{"formula": "amorphous In-Zn-O with In:Zn = 1:1", "case": "H atom (of a hydroxyl; nearest O at 1.023 and 1.48 Å; its O has Zn at 1.99 Å (which has 4 O), In at 2.20 Å (6 O), In at 2.27 Å (6 O)) at interstitial H (charge -1; as a hydroxyl; nearest metals Zn at 2.0 Å, In at 2.4 Å, In at 2.7 Å, In at 2.7 Å and In at 3.0 Å)", "xc": "HSE06 on r2SCAN geometries", "remark": "such values missed their lab check, which had only other elements; a learned potential made the glass; metals trap two of the electrons, and in HSE06 such forms are almost never as stable as charge +1", "²H quadrupolar coupling constant (C_Q) [MHz]": 0.143, "electric-field-gradient (EFG) asymmetry η": 0.20}
{"formula": "low-density non-crystalline InGaZnO4 (mass density 5.24 g/cm³)", "case": "H atom (neighbours Ga at 1.65 Å (which has 4 O), In at 1.96 Å (5 O); nearest O at 2.48 and 2.50 Å) at interstitial H (charge -1; as H on metal; nearest metals Ga at 1.6 Å, In at 2.0 Å, Ga at 2.9 Å, Ga at 3.1 Å and Ga at 3.1 Å)", "xc": "DFT (r2SCAN)", "remark": "such values missed their lab check, which had only other elements; a learned potential made the glass; usually not the lowest form at this charge", "²H quadrupolar coupling constant (C_Q) [MHz]": 0.080, "electric-field-gradient (EFG) asymmetry η": 0.11}
{"formula": "amorphous form of Ga2O3", "case": "H atom (neighbours Ga at 1.62 Å (which has 4 O), Ga at 2.04 Å (4 O), Ga at 2.18 Å (4 O); nearest O at 2.44 and 2.45 Å) at an O vacancy holding one H (charge +1; as H on metal; the missing O was bonded to 3 Ga; nearest metals Ga at 1.7 Å, Ga at 2.0 Å, Ga at 2.0 Å, Ga at 2.9 Å and Ga at 3.1 Å)", "xc": "DFT (r2SCAN)", "remark": "such values missed their lab check, which had only other elements; a learned potential made the glass", "²H quadrupolar coupling constant (C_Q) [MHz]": 0.068, "electric-field-gradient (EFG) asymmetry η": 0.34}
{"formula": "amorphous In-Zn oxide (In:Zn = 5:1)", "case": "H atom (of a hydroxyl; nearest O at 1.012 and 1.64 Å; its O has In at 2.14 Å (which has 5 O), Zn at 2.46 Å (5 O), In at 2.48 Å (6 O), In at 2.52 Å (6 O)) at interstitial H (charge -1; as a hydroxyl; nearest metals In at 2.6 Å, In at 2.7 Å, In at 2.8 Å, In at 2.9 Å and In at 2.9 Å)", "xc": "HSE06 on r2SCAN geometries", "remark": "such values missed their lab check, which had only other elements; a learned potential made the glass; it may ionize in a larger cell; metals trap two of the electrons, and in HSE06 such forms are almost never as stable as charge +1; includes a lasting rearrangement of the glass", "²H quadrupolar coupling constant (C_Q) [MHz]": 0.168, "electric-field-gradient (EFG) asymmetry η": 0.07}
{"formula": "amorphous multicomponent oxide with In, Ga and Zn cations in a mole ratio of 2:2:1", "case": "H atom (of a hydroxyl; nearest O at 0.977 and 1.81 Å; its O has In at 2.09 Å (which has 5 O), In at 2.28 Å (6 O)) at interstitial H (charge +1; as a hydroxyl; nearest metals In at 2.4 Å, In at 2.6 Å, Ga at 2.7 Å, In at 3.1 Å and In at 3.3 Å)", "xc": "LAK on r2SCAN geometries", "remark": "such values missed their lab check, which had only other elements; a learned potential made the glass; includes a lasting rearrangement of the glass", "²H quadrupolar coupling constant (C_Q) [MHz]": 0.258, "electric-field-gradient (EFG) asymmetry η": 0.06}
{"formula": "amorphous multicomponent oxide with In, Ga and Zn cations in a mole ratio of 4:2:3", "case": "H atom (of a hydroxyl; nearest O at 1.003 and 1.64 Å; its O has In at 2.11 Å (which has 6 O), Zn at 2.17 Å (5 O), In at 2.27 Å (6 O)) at interstitial H (charge -1; as a hydroxyl; nearest metals In at 2.6 Å, In at 2.8 Å, Zn at 2.8 Å, In at 2.9 Å and Zn at 3.0 Å)", "xc": "HSE06 on r2SCAN geometries", "remark": "such values missed their lab check, which had only other elements; a learned potential made the glass; it may ionize in a larger cell; metals trap two of the electrons, and in HSE06 such forms are almost never as stable as charge +1", "²H quadrupolar coupling constant (C_Q) [MHz]": 0.189, "electric-field-gradient (EFG) asymmetry η": 0.04}
{"formula": "amorphous multicomponent oxide with In, Ga and Zn cations in a mole ratio of 2:1:2", "case": "H atom (neighbours Ga at 1.54 Å (which has 3 O); nearest O at 2.49 and 2.53 Å) at an O vacancy holding one H (charge +1; as H on metal; the missing O was bonded to 1 In and 2 Ga; nearest metals Ga at 2.1 Å, Ga at 2.4 Å, In at 2.7 Å, Zn at 3.2 Å and Zn at 3.2 Å)", "xc": "DFT (r2SCAN)", "remark": "such values missed their lab check, which had only other elements; a learned potential made the glass", "²H quadrupolar coupling constant (C_Q) [MHz]": 0.088, "electric-field-gradient (EFG) asymmetry η": 0.08}
{"formula": "amorphous multicomponent oxide with In, Ga and Zn cations in a mole ratio of 1:3:2", "case": "H atom (of a hydroxyl; nearest O at 0.988 and 1.78 Å; its O has Ga at 1.95 Å (which has 3 O), In at 2.15 Å (6 O)) at interstitial H (charge -1; as a hydroxyl; nearest metals Ga at 2.4 Å, In at 2.7 Å, In at 2.8 Å, Ga at 3.1 Å and Zn at 3.4 Å)", "xc": "LAK on r2SCAN geometries", "remark": "such values missed their lab check, which had only other elements; a learned potential made the glass; metals trap two of the electrons, and in HSE06 such forms are almost never as stable as charge +1", "²H quadrupolar coupling constant (C_Q) [MHz]": 0.224, "electric-field-gradient (EFG) asymmetry η": 0.06}